Simulation summary

Crystal	Symmetry	Case	Functional	Remark	Result
4H-carborundum	P6<sub>3</sub>mc	carbon-site bromine (Br<sub>C</sub>), 4H phase, defect on the C h site, charge state +3, without free-carrier scattering, orientationally averaged	HSE06 (partly with r2SCAN force constants) + T-matrix and Boltzmann transport	the same calculation in r2SCAN missed its lab check on dopants that give free carriers; the defect's scattering is probably a little low; rough, as it's largely extrapolated to long waves; from a small supercell, whose images affect the defect strongly	lattice thermal conductivity at room temperature for a defect concentration of 1 × 10²¹ cm⁻³ 65.5 W/m-K
SiCl<sub>3</sub> adsorption on Ni-terminated δ-Ni<sub>2</sub>Si(100), axes ordered b < a < c	-	-	r2SCAN+rVV10//rev-vdW-DF2	the same calculation in rev-vdW-DF2 missed its lab check	reaction energy to form it from the gases HCl, SiH<sub>4</sub> and H<sub>2</sub> -4.23 eV
Au<sub>3</sub>Sr<sub>7</sub>	P6<sub>3</sub>mc	r²SCAN geometry	PBEsol + Boltzmann transport with a constant relaxation time	the same calculation in r2SCAN missed its lab check on Hall coefficients for a constant mean free path	ordinary Hall coefficient R<sub>0</sub> at 295 K in a weak field parallel to a (negative for electron-like carriers) 1.55 ×10⁻¹⁰ m³/C; normal Hall coefficient at 295 K in a weak magnetic field parallel to c (negative for n-type conduction) 26.5 ×10⁻¹⁰ m³/C; orientation-averaged normal Hall coefficient at 295 K (low field, negative for n-type conduction) 9.87 ×10⁻¹⁰ m³/C
H_i point defect near the interface of a-SiO<sub>2</sub> on a-InGaZnO<sub>4</sub>	-	z = 3.5 Å into a-InGaZnO<sub>4</sub> (z = 0 at interface 1), nearest bonded atoms 1 O at q = +1 and 1 Ga at q = -1, ε<sub>F</sub> = ε<sub>VBM</sub> of a-InGaZnO<sub>4</sub>, μ set by molecular H<sub>2</sub>	HISS	one site in one model; not checked against measurements	formation energy for a defect charge of +1 -3.86 eV
gas-phase reaction Ti(NHtBu)(OMe)3 → Ti(NH2)(OMe)3 + Me2C=CH2	-	-	PBE0-D3(BJ)	not checked against measurements	ΔH^‡(298 K), single step 279.5 kJ/mol; single-step entropy of activation, ΔS‡, at 298 K and 1 bar 6 J/(mol K)
Si(100)-(2×1), with one OH and one H on each dimer, and every OH on the same side of the row	-	gain peak (mostly the O-H stretch of OH bonded to Si) in the infrared difference spectrum (after less before, reacting groups only, field normal to the surface, 20 cm-1 line width) of the step O-H* + MoO2Cl2 → O-MoO2Cl* + HCl, 1.2 nm² cell	r2SCAN+rVV10	the product may have lower forms	harmonic wavenumber 3770 1/cm
Σ13 (320) twin boundary in B20 CoSi	-	-	r²SCAN	not checked against measurements; r2SCAN probably overstates its magnetism; the cut leaves faces that lie above the crystal's plain ones	work of separation of the interface 3.47 J/m2
LaPd2Ge2	I4/mmm	r2SCAN structure	HSE06	-	product of bulk resistivity and electron mean free path for current along a, with constant mean free path 15.8 ×10⁻¹⁶ Ω m²; (ρ₀λ)_c, constant mean free path 8.55 ×10⁻¹⁶ Ω m²; ρ×λ figure of merit (constant mean free path, from the isotropic average of the conductivity tensor) 12.3 ×10⁻¹⁶ Ω m²
dissociation of H<sub>3</sub>P<sub>2</sub>O<sub>7</sub>⁻ into H⁺ and H<sub>2</sub>P<sub>2</sub>O<sub>7</sub>²⁻ in water	-	ligand, in any protonation state: pyrophosphate	DLPNO-CCSD(T)/CBS//B3LYP-D4 plus ωB97M-V/SMD solvation with no outer waters and a literature proton hydration energy	the same calculation in ωB97M-V/SMD missed its lab check; the method's mean absolute error on like measurements is 3.2 log units	−log₁₀ K<sub>a</sub> (T = 25 °C) 2.6
slab model of the orthorhombic Pca21 ZrO<sub>2</sub> (111) surface (free-standing, 5 cation layers)	-	polar direction [001], 1×2 periodicity, OH⁻/H⁺ adsorbed on the positive/negative surface, 3 of each ion per 92 Å² cell	one-shot HSE06 on r2SCAN+rVV10 orbitals and geometries	not checked against measurements; sensitive to the arrangement of H	change in ionization potential relative to the bare film (from the bulk VBM, averaged over both surfaces) -1.22 eV
Sr/Sn co-substituted wurtzite GaN with cation-site fractions of 4.17% Sr and 4.17% Sn	-	zero stress, one Ga<sub>44</sub>Sr<sub>2</sub>Sn<sub>2</sub>N<sub>48</sub> special quasirandom structure (SQS)	PBEsol	not checked against measurements	thickness-extensional coupling factor squared, k_t² 1.8 %
amorphous In-Zn oxide (In:Zn = 1:3)	-	O atom (bonded to 1 In and 3 Zn; 3.32 Å from the defect) at interstitial H (charge -1; as a hydroxyl; nearest metals Zn at 2.2 Å, Zn at 2.4 Å, Zn at 2.4 Å, In at 2.6 Å and Zn at 2.7 Å)	r²SCAN	not checked against measurements; a learned potential made the glass; it may ionize in a larger cell; metals trap two of the electrons, and in HSE06 such forms are almost never as stable as charge +1; includes a lasting rearrangement of the glass; without the cell's charged background, about 0.2 eV higher per unit of positive charge; with the core hole its sign may differ	O 1s binding energy shift in the initial-state approximation, relative to the O mean in the pristine film 0.15 eV; defect-induced initial-state shift in the O 1s binding energy of the same atom -0.03 eV
acetylacetonate adsorbates on rhodium (211)	-	1.78 nm² cell, acac: acetylacetonate	rev-vdW-DF2	-	electron work function at a surface coverage of 0.6 nm⁻² 4.88 eV; mean net charge per adsorbate from Bader analysis, coverage 0.6 per nm² -0.55 e; electron work function at a surface coverage of 1.1 nm⁻² 4.69 eV; mean net charge per adsorbate from Bader analysis, coverage 1.1 per nm² -0.57 e; electron work function at a surface coverage of 1.7 nm⁻² 4.52 eV; mean net charge per adsorbate from Bader analysis, coverage 1.7 per nm² -0.56 e
gaseous Ca(allyl)⁺	-	singlet, cation of: (allyl)calcium	ωB97X-D3(BJ)	-	zero point energy (ZPE) 1.879 eV
aqueous B(OH)<sub>2</sub>-NHSiH<sub>3</sub> + OH⁻ reaction (B–N cleavage, SiBN cluster model)	-	associative attack at 1 molar etchant, with 3 more water molecules included explicitly	ωB97M-V/SMD//B3LYP-D4	this method missed its lab check	complexation free energy at 25 °C (reactant complex minus separated reactants) 1.5 kJ/mol; relative Gibbs energy of TS1 (B-O bond forming and H transfer, 25 °C, separated reactants taken as zero) 58.0 kJ/mol; G(first intermediate, adduct) − G(separated reactants) at 25 °C 13.7 kJ/mol; relative free energy of the second transition structure (H transfer) at 25 °C, with the sum of the isolated reactants set to zero 34.9 kJ/mol; Gibbs free energy change from the separated reactants to the second intermediate, an adduct, at 25 °C 32.4 kJ/mol; Gibbs free energy of TS3 (B-N bond cleavage) relative to the separated reactants at 25 °C 33.7 kJ/mol
vacuum-separated Hf<sub>0.5</sub>Zr<sub>0.5</sub>O<sub>2</sub> (001) slab containing 6 cation layers and constructed from the monoclinic structure (space group P21/c)	-	layer-by-layer Hf/Zr alternation, 2 O-to-NH substitution(s) per surface in a 27 Å² cell	r2SCAN+rVV10	not checked against measurements; sensitive to the arrangement of H	average metal–nitrogen bond distance for N bonded to 4 cations on the side with the lower vacuum level 2.19 Å; average Bader charge of N bonded to 4 cations at the surface with the lower vacuum level -1.71 e; mean length of the bonds from μ_2-NH<sub>2</sub> to cations on the lower-vacuum-level face 2.34 Å; average Bader charge of NH<sub>2</sub> bridging 2 cations on the termination with the lower vacuum level -0.67 e; average metal–oxygen bond distance for O bonded to 2 cations on the side with the lower vacuum level 2.03 Å; average Bader charge of O bonded to 2 cations at the surface with the lower vacuum level -1.29 e
amorphous indium gallium zinc oxide with an atomic ratio of In:Ga:Zn = 2:2:1	-	metal atom (of those within 4 Å) whose 1s level changes most at interstitial H (charge +1)	LAK on r2SCAN geometries	such values missed their lab check, which had only other elements; a learned potential made the glass; some sites include a lasting rearrangement of the glass	site-averaged magnitude of C_Q for ¹¹⁵In (11 sites with In in that position) 240 MHz; ¹¹⁵In C_Q magnitude (min. of 11 In sites) 110 MHz; ¹¹⁵In C_Q magnitude (max. of 11 In sites) 370 MHz; spread (1 s.d.) in the absolute value of the nuclear quadrupole coupling constant C_Q of ¹¹⁵In among 11 sites where the atom is indium 94 MHz; average absolute ¹¹⁵In quadrupole coupling constant C_Q for the 7 sites where In is bonded to 5 O 246 MHz; average absolute ¹¹⁵In quadrupole coupling constant C_Q for the 4 sites where In is bonded to 6 O 230 MHz
amorphous InGaZnO<sub>4</sub>	-	O atom (bonded to 1 In, 1 Ga and 1 Zn; 3.78 Å from the defect) at interstitial H (charge +1; as a hydroxyl; nearest metals Ga at 2.5 Å, Zn at 2.6 Å, Zn at 2.7 Å, In at 2.7 Å and Zn at 3.1 Å)	LAK on r2SCAN geometries	such values missed their lab check; a learned potential made the glass	¹⁷O quadrupolar coupling constant C_Q 3.15 MHz
amorphous AlF<sub>3</sub>	-	reaction AlCl3* → Al vacancy + AlCl3(g) at a top Al atom (originally bonded to 5 F), 1.39 nm² slab cell	HSE06-D3(BJ)//r2SCAN+rVV10	not checked against measurements; a state may be metastable; one site of one small amorphous model	E<sub>des</sub>(etch product) 3.09 eV
polar dissociation of an isolated CrO<sub>2</sub>Br molecule to CrO<sub>2</sub>⁺ and Br⁻ by electron impact	-	-	B2GP-PLYP-D3(BJ)//ωB97X-D3(BJ)	not checked against measurements; spin-contaminated	reaction threshold energy from thermochemistry at 0 K 8.96 eV
oxygen-deficient Mg-doped rutile TiO<sub>2</sub> (1 Ti-site Mg and 1 O vacancy in 16 f.u.)	-	most stable configuration found, cell and ions fully relaxed, Cm symmetry, ideal rutile axes (a ≤ b)	PBEsol	the same calculation in r2SCAN+rVV10 missed its lab check; the cell is polar, so this may be a frozen ferroelectric's response; undoped rutile TiO2 comes out much too soft	wavenumber of the soft transverse optical phonon polarised along a 55 1/cm; soft-mode wavenumber along b 55 1/cm; wavenumber of the soft transverse optical phonon polarised along c 109 1/cm; soft-mode share of the a-axis lattice permittivity 0.45; ratio of the soft-mode dielectric strength to the ionic permittivity along b 0.45; relative contribution of the soft mode to the lattice dielectric constant along c 0.47
CHCCHC(a) → CHCCH(a) + C(a) on the iridium (111) surface	-	-	harmonic transition-state theory on optB88-vdW//rev-vdW-DF2	the same calculation in rev-vdW-DF2 missed its lab check on barriers	log₁₀ of the forward rate constant k<sub>f</sub> (s⁻¹) at 200 °C -2.8; log₁₀ of the forward rate constant k<sub>f</sub> (s⁻¹) at 300 °C 0.0; log₁₀ of the forward rate constant k<sub>f</sub> (s⁻¹) at 400 °C 2.0; log10 of the reverse rate constant in s⁻¹ at 300 °C, per site at unit coverages 0.9
gaseous IrF(NH2)	-	name: amidofluoroiridium	ωB97M-V//ωB97X-D3(BJ)	a ground state's spin is unsure; spin-contaminated	energy of the relaxed anion relative to the anion at the neutral geometry -0.40 eV
gas-phase dissociative ionization e⁻ + SiCpMe → SiMe⁺ + Cp + 2 e⁻	-	-	CCSD(T)//ωB97X-D3(BJ)	not checked against measurements	reaction threshold energy from thermochemistry at 0 K 10.03 eV
hydroxyl-covered β-Ga<sub>2</sub>O<sub>3</sub>(010) (5.8 bridging and 5.8 terminal OH/nm²) after OH-to-F ligand exchange at 2.9 sites/nm²	-	reaction OH(surface) + HF(g) → F(surface) + H2O(g), 1.37 nm² slab cell	RPBE//r2SCAN+rVV10	not checked against measurements	integral reaction energy at this coverage, averaged from zero coverage -0.48 eV; average reaction energy from 0.7 per nm² to this coverage -0.48 eV
the gas-phase dissociative electron attachment e⁻ + SiI2 → SiI + I⁻	-	-	B2GP-PLYP-D3(BJ)//ωB97X-D3(BJ)	not checked against measurements	reaction threshold energy from thermochemistry at 0 K -0.08 eV
gas-phase dissociative electron attachment e⁻ + MoMeF4 → MoF4 + CH3⁻	-	-	r2SCAN-D4//ωB97X-D3(BJ)	not checked against measurements	reaction threshold energy from thermochemistry at 0 K 2.07 eV
a-SiO<sub>2</sub> (4.1 OH/nm²)	-	reaction O-H* + Hf(NO3)4 → O-Hf(NO3)3* + HNO3 at a full inhibitor layer of acetic acid (bound by AcOH + OH* → C2H3O2* + H2O; 3.4 per nm²), in-plane cell area 1.45 nm²	r2SCAN+rVV10	not checked against measurements; one patch of a glass that a learned potential made; the slab has a lower form	transition-state energy referenced to the reactants at infinite separation 0.11 eV; activation barrier relative to the adsorbed state 1.63 eV; TS energy on the inhibited surface relative to that on the uninhibited surface, each at its best site 0.60 eV; reaction energy from the separated reactants to the adsorbed products 0.08 eV; reaction energy from the separated reactants to the separated products -0.02 eV
SiO on Al/Co-terminated CoAl(110)	-	-	rev-vdW-DF2	this method missed its lab check on binding energies	Gibbs free energy change on adsorption (harmonic) at 200 °C and 10 Pa -1.56 eV; Gibbs free energy change on adsorption (harmonic) at 300 °C and 10 Pa -1.31 eV; Gibbs free energy change on adsorption (harmonic) at 400 °C and 10 Pa -1.07 eV
hydroxylated (0001) surface of α-Al<sub>2</sub>O<sub>3</sub> with a bridging OH density of 15.3 nm⁻²	-	O atom (in C2F3O2; bonded to C, and to Al of the surface) of the adsorbed product of the step OH* + CF3COOH → O2CCF3* + H2O, at a coverage of 0.73/nm²	r2SCAN+rVV10	the product may have lower forms	bond distance R(O–C) 1.29 Å; adsorbate–substrate bond distance d(O–Al) 1.90 Å; z coordinate relative to the highest non-hydrogen atom of the slab without adsorbate 0.3 Å
bond-breaking step that turns adsorbed AlCl2I into adsorbed AlCl2 plus iodine adatom on Al/Ir-terminated IrAl(110)	-	-	harmonic transition-state theory on optB88-vdW//rev-vdW-DF2	the same calculation in rev-vdW-DF2 missed its lab check on barriers	log₁₀ of the forward rate constant k<sub>f</sub> (s⁻¹) at 200 °C 12.1; log₁₀ of the forward rate constant k<sub>f</sub> (s⁻¹) at 300 °C 12.2; log₁₀ of the forward rate constant k<sub>f</sub> (s⁻¹) at 400 °C 12.2; log10 of the reverse rate constant in s⁻¹ at 300 °C, per site at unit coverages 9.9; log10 of the fraction of gas-phase collisions with the surface that lead to reaction at 300 °C 0.0
ZrO<sub>2</sub>:Mg (Pca2₁, 3.12% cation-site substitution, 1.56% of O sites vacant for charge balance)	-	biaxially strained (+2%) (001) film, one Zr<sub>31</sub>MgO<sub>63</sub> special quasi-random supercell, monodomain state, direction 1 the long axis and direction 3 the polar axis, with P measured from fluorite	PBEsol	not checked against measurements	elastic constant C<sub>11</sub> 241 GPa; elastic constant C<sub>22</sub> 337 GPa; elastic constant C<sub>33</sub> 330 GPa; elastic constant C<sub>23</sub> 105 GPa; elastic constant C<sub>13</sub> 73 GPa; elastic constant C<sub>12</sub> 73 GPa